Computed values

formula  space group  theory  result
BiSb (bismuth antimonide)  Imm2, #44  r²SCAN+rVV10  −ε_1/ε_2 at 633 nm 0.34; percentage of solar radiation absorbed by an opaque slab 24 %; visible light transmission (VLT) through a 10 nm film 9 %; spectral width of the indefinite-permittivity range 0.18 eV; mean imaginary part of the interband dielectric function from 800 to 2500 nm 91
BaGeSrZn  F-43m, #216  r²SCAN  −ε_1/ε_2 at 633 nm 0.10; percentage of solar radiation absorbed by an opaque slab 40 %; visible light transmission (VLT) through a 10 nm film 23 %; mean imaginary part of the interband dielectric function from 800 to 2500 nm 46
STeY2  R3m, #160  r²SCAN+rVV10  −ε_1/ε_2 at 633 nm 0.08; percentage of solar radiation absorbed by an opaque slab 53 %; visible light transmission (VLT) through a 10 nm film 48 %; spectral width of the indefinite-permittivity range 0.00 eV; mean imaginary part of the interband dielectric function from 800 to 2500 nm 31
GeSn3Te4  P4/mmm, #123  r²SCAN+rVV10  −ε_1/ε_2 at 633 nm 0.68; percentage of solar radiation absorbed by an opaque slab 28 %; visible light transmission (VLT) through a 10 nm film 11 %; spectral width of the indefinite-permittivity range 0.00 eV; mean imaginary part of the interband dielectric function from 800 to 2500 nm 58
Y2TeSe  R3m  r²SCAN+rVV10  −ε_1/ε_2 at 633 nm 0.75; percentage of solar radiation absorbed by an opaque slab 51 %; visible light transmission (VLT) through a 10 nm film 60 %; spectral width of the indefinite-permittivity range 0.00 eV; mean imaginary part of the interband dielectric function from 800 to 2500 nm 34
SrLaIn  P63/mmc  r²SCAN  −ε_1/ε_2 at 633 nm 0.23; percentage of solar radiation absorbed by an opaque slab 45 %; visible light transmission (VLT) through a 10 nm film 29 %; spectral width of the indefinite-permittivity range 0.00 eV; mean imaginary part of the interband dielectric function from 800 to 2500 nm 30
NiSe4Sn  C2/m, #12  r²SCAN+rVV10  −ε_1/ε_2 at 633 nm 0.13; percentage of solar radiation absorbed by an opaque slab 52 %; visible light transmission (VLT) through a 10 nm film 40 %; spectral width of the indefinite-permittivity range 0.00 eV; mean imaginary part of the interband dielectric function from 800 to 2500 nm 21
Bi2SbTe3  P-3m1, #164  r²SCAN+rVV10  −ε_1/ε_2 at 633 nm 0.00; percentage of solar radiation absorbed by an opaque slab 34 %; visible light transmission (VLT) through a 10 nm film 7 %; spectral width of the indefinite-permittivity range 0.00 eV; mean imaginary part of the interband dielectric function from 800 to 2500 nm 31